Calculated properties

HSE06 on r2SCAN+rVV10 geometries predicts that titanium- and carbon-doped cubic rocksalt Al0.67Sc0.33N (8.33% of cation sites and 8.33% of anion sites, respectively) (0 GPa, Al28Sc16Ti4C4N44 quasirandom supercell, single configuration) (remark: not checked against measurements) has a highest filled level relative to the wurtzite phase's (aligned at the anions) of 0.78 eV and a lowest empty level relative to the wurtzite phase's (aligned at the anions) of -1.26 eV.

HSE06 on r2SCAN+rVV10 geometries gives Ga-La co-doped h-BN-like AlN (4.17% Ga, 4.17% La of cation sites), constrained to be planar (0 GPa, Al44Ga2La2N48 quasirandom supercell, single configuration) (remark: not checked against measurements) a highest filled level relative to the wurtzite phase's (aligned at the anions) of 0.81 eV and a lowest empty level relative to the wurtzite phase's (aligned at the anions) of 0.08 eV.

HSE06 on r2SCAN+rVV10 geometries gives zinc blende GaN with Mg on 25% of the cation sites and Sn on 25% of the cation sites (stress-free, one quasi-random Ga24Mg12Sn12N48 cell) (remark: not checked against measurements) a highest filled level relative to the wurtzite phase's (aligned at the anions) of -0.11 eV and a lowest empty level relative to the wurtzite phase's (aligned at the anions) of -0.07 eV.

HSE06 on r2SCAN+rVV10 geometries gives rock salt AlN with Ca on 6.25% of the cation sites and compensating vacancies on 2.08% of the N sites (stress-free, one quasi-random Al45Ca3N47 cell) (remark: not checked against measurements) a highest filled level relative to the wurtzite phase's (aligned at the anions) of 0.39 eV and a lowest empty level relative to the wurtzite phase's (aligned at the anions) of 0.02 eV.